ZrVSi2O7 (space group C2, monoclinic), spins antiparallel between neighbouring (110) planes by DFT-HSE06 -> largest on-site spin moment 2.664 μB
NaCrO2 (space group C2/m, monoclinic) by DFT-r2SCAN -> largest on-site spin moment 2.814 μB